| compound | case | functional | remark | result |
|---|---|---|---|---|
| amorphous Si₃N₄ with surface densities of 4.3 NH₂ and 4.3 NH per nm² | reaction N-H* + Ru(cymene)(chd) → N-Ru(cymene)(chd·H)* (Ru(cymene)(chd) = (1,3-cyclohexadiene)(p-cymene)ruthenium) at a full inhibitor layer of acetylacetone (enol) (bound by Hacac + NH2* → C5H7O2* + NH3; 3.4 per nm²), surface cell area 1.16 nm², p = 10 Pa | transition-state theory on HSE06-D3(BJ)//r²SCAN+rVV10 | not checked against measurements; from a constrained structure, not a true saddle; its edge-sharing tetrahedra may be unusually reactive; one patch of a glass that a learned potential made; the final products' energy is unknown; the slab has a lower form; with estimated vibrations | log10 of the net rate per site in s⁻¹ at 150 °C, ignoring competing reactions -63.8; log10 of the net rate per site in s⁻¹ at 250 °C, ignoring competing reactions -51.8; log10 of the net rate per site in s⁻¹ at 350 °C, ignoring competing reactions -43.6 |
| bare W(110) | reaction Hf(NMe2)4 → C8H23HfN4* + H* (by C-H scission; Hf(NMe2)4 = tetrakis(dimethylamido)hafnium) at a full inhibitor layer of pyrrole (bound by pyrrole → C4H4N* + ½ H2; 4.7 per nm²), less one molecule per cell,, 1.48 nm² cell, gas at 10 Pa | transition-state theory on rev-vdW-DF2//r²SCAN+rVV10 | not checked against measurements; assumes that the H is carried off; with estimated vibrations | log10 of the net rate per site in s⁻¹ at 150 °C, ignoring competing reactions -3.1; log10 of the net rate per site in s⁻¹ at 250 °C, ignoring competing reactions -3.8; log10 of the net rate per site in s⁻¹ at 350 °C, ignoring competing reactions -4.3 |
| amorphous SiO₂ surface bearing 4.1 OH groups per nm² | reaction O-H* + Ru(cymene)(chd) → O-Ru(chd)(cymene·H)* (Ru(cymene)(chd) = (1,3-cyclohexadiene)(p-cymene)ruthenium) at a full inhibitor layer of (dimethylamino)trimethylsilane (bound by SiMe3(NMe2) + H* → SiC3H9* + C2H7N; 2.8 per nm²), surface cell area 1.45 nm², p = 10 Pa | transition-state theory on r²SCAN+rVV10 | not checked against measurements; from a constrained structure, not a true saddle; includes a rearrangement of the surface; one patch of a glass that a learned potential made; the final products' energy is unknown; the slab has a lower form; with estimated vibrations | log10 of the net rate per site in s⁻¹ at 150 °C, ignoring competing reactions -47.9; log10 of the net rate per site in s⁻¹ at 250 °C, ignoring competing reactions -39.3; log10 of the net rate per site in s⁻¹ at 350 °C, ignoring competing reactions -33.4 |
| clean (0001) surface of ruthenium | reaction [C2H3O2]* + AlMe2(OiPr) → Me* + [C2H3O2]AlMe(OiPr)* (AlMe2(OiPr) = isopropoxodimethylaluminium) at a full inhibitor layer of acetic acid (bound by AcOH → C2H3O2* + ½ H2; 7.6 per nm²), less one molecule per cell,, surface cell area 1.57 nm², p = 10 Pa | transition-state theory on r²SCAN+rVV10 | not checked against measurements; the product can fall back, so it assumes a further step that takes 1 s; with estimated vibrations | log10 of the net rate per site in s⁻¹ at 150 °C, ignoring competing reactions 4.4; log10 of the net rate per site in s⁻¹ at 250 °C, ignoring competing reactions 3.7; log10 of the net rate per site in s⁻¹ at 350 °C, ignoring competing reactions 1.0 |
| TiN(100) (clean surface) | reaction [C5H4N]* + Ru(PhEt)(Et-chd) → [C5H4N]Ru(PhEt)* + Et-chd (Ru(PhEt)(Et-chd) = (1-ethyl-1,4-cyclohexadiene)(ethylbenzene)ruthenium) at a full inhibitor layer of pyridine (bound by pyridine → C5H4N* + ½ H2; 4.5 per nm²), surface cell area 1.78 nm², p = 10 Pa | transition-state theory on rev-vdW-DF2//r²SCAN+rVV10 | not checked against measurements; from a constrained structure, not a true saddle; its electronic state is in doubt; the final products' energy is unknown; with estimated vibrations | log10 of the net rate per site in s⁻¹ at 150 °C, ignoring competing reactions -69.9; log10 of the net rate per site in s⁻¹ at 250 °C, ignoring competing reactions -56.8; log10 of the net rate per site in s⁻¹ at 350 °C, ignoring competing reactions -47.9 |
| bare a-HfO₂ | reaction Hf(NEtMe)4 → Hf(NEtMe)3* + NEtMe* (Hf(NEtMe)4 = tetrakis(ethylmethylamido)hafnium), surface cell area 1.19 nm², p = 10 Pa | transition-state theory on ωB97M-V//r²SCAN+rVV10 | r2SCAN+rVV10 missed its lab check on sticking probabilities; crowded by its periodic images; one patch of a glass that a learned potential made; the adsorbed molecule has a nearly broken bond | log10 of the net rate per site in s⁻¹ at 150 °C, ignoring competing reactions 4.1; log10 of the net rate per site in s⁻¹ at 250 °C, ignoring competing reactions 4.1; log10 of the net rate per site in s⁻¹ at 350 °C, ignoring competing reactions 4.0; log10 of the net rate per site in s⁻¹ at 450 °C, ignoring competing reactions 4.0 |
| amorphous Al2O3 with 7.2 OH per nm², carrying the product of Mo(cht)(CO)3 → Mo(cht)(CO)2* + CO | reaction Mo(cht)(CO)2* + H2 → Mo(cht)(CO)(H2)* + CO, 1.11 nm² cell, gas at 10 Pa | transition-state theory on r²SCAN+rVV10 | not checked against measurements; one patch of a glass that a learned potential made; the ligand could probably leave far faster unaided; the slab has a lower form | log10 of the net rate per site in s⁻¹ at 150 °C, ignoring competing reactions -16.3; log10 of the net rate per site in s⁻¹ at 250 °C, ignoring competing reactions -12.2; log10 of the net rate per site in s⁻¹ at 350 °C, ignoring competing reactions -9.4; log10 of the net rate per site in s⁻¹ at 450 °C, ignoring competing reactions -7.3 |